First-principles data

B4 H1 Ni1 V4 (space group #44) by r²SCAN -> incompressibility 268 GPa
Bi1 K1 Te2 (space group #166) by DD-r2SCANH with spin-orbit coupling -> DD-r²SCANH direct–fundamental gap difference Eg,dir − Eg 0.12 eV
CuTiBr6 (space group P-421m) by r2SCAN+rVV10 (remark: the magnetic order is undecided) -> magnetic moment 0.1 μB per atom
YNbSe2Br5 (space group F222) by r2SCAN+D4 -> magnetic moment 0.0 μB per atom
dolomite-type SrSn(BO₃)₂ by HSE -> theoretical energy band gap 5.8 eV
Ba2 Bi1 H2 Na1 (space group #62) by DD-r2SCANH with spin-orbit coupling -> DD-r²SCANH direct–fundamental gap difference Eg,dir − Eg 0.06 eV
Cu1 Ga1 Li2 P2 (space group #115) by G0W0 with the Wannier-Mott model (from r2SCAN) (remark: with the Wannier-Mott model standing in for that equation) -> theoretical G0W0+BSE optical gap 1.21 eV
Hf1 Si1 Ta1 (space group #62) by r²SCAN -> magnetic moment 0.0 μB per atom